DFT results

Ce-doped polar orthorhombic Hf₀.₅Zr₀.₅O₂ (Pca2₁) with Ce on 6.25% of cation sites, film orientation (111), biaxial strain +1%, alloy model: one Hf₁₅Zr₁₅Ce₂O₆₄ SQS, domain state: single, tensor axes: 1 = long axis, 3 = P direction from the fluorite reference by r²SCAN (remark: not checked against measurements) → second-order elastic constant C44 85 GPa, second-order elastic constant C55 74 GPa, second-order elastic constant C66 113 GPa
gas-phase reaction BiMe2(CF3) → BiMe2 + CF3 by a collision-limit estimate on r2SCAN-D4//PBE0-D3(BJ) (remark: not checked against measurements) → upper-limit estimate of log10(k∞ / s⁻¹) at T = 200 °C -4.1, upper-limit estimate of log10(k∞ / s⁻¹) at T = 300 °C -0.1, upper-limit estimate of log10(k∞ / s⁻¹) at T = 400 °C 2.6
amorphous multicomponent oxide with In, Ga and Zn cations in a mole ratio of 2:2:1, O atom (bonded to 2 In and 2 Ga; 3.47 Å from the defect) at interstitial H (charge -1; as H on metal; nearest metals In at 1.8 Å, In at 2.1 Å, Ga at 3.3 Å, Zn at 3.4 Å and In at 3.6 Å) by HSE06 on r2SCAN geometries (remark: such values missed their lab check; a learned potential made the glass; usually not the lowest form at this charge; the sign means little, as η is near 1) → ¹⁷O quadrupolar coupling constant C_Q 2.64 MHz
2×1 reconstruction of Si(100) with one NH₂ and one H coadsorbed on each dimer and NH₂ at the same end of every dimer in a row, reaction aniline → NHPh* + H* (by N-H scission, opening one of the surface's Si-Si bonds), simulation cell cross-section 1.18 nm² by r2SCAN+rVV10 → d(H–Si) of the new bond in the product 1.48 Å, d(N–Si) of the new bond in the product 1.75 Å